DFT results

atomic O on MeCp/Rh(111) (1.9 MeCp per nm²), A = 1.57 nm² by rev-vdW-DF2 => d_min(O–Rh), adsorbate O to surface Rh 2.00 Å